compound & symmetry & theory & result \\
\hline
CuSbTe & C2/m, No. 12 & r²SCAN+rVV10 & magnitude of C$_Q$(Sb) 255 MHz; highest zero-field quadrupole resonance frequency of the Sb nuclei 67.7 MHz; EFG tensor eigenvalue V$_{zz}$ for Te 39.8 ×10²¹ V/m²; EFG asymmetry parameter η at the Te site 0.33 \\
Ca$_4$SbNTe & Cmcm, No. 63 & r²SCAN+rVV10 & magnitude of C$_Q$(N) 0.739 MHz; highest zero-field quadrupole resonance frequency of the N nuclei 0.563 MHz; EFG tensor eigenvalue V$_{zz}$ for Te -4.31 ×10²¹ V/m²; EFG asymmetry parameter η at the Te site 0.35 \\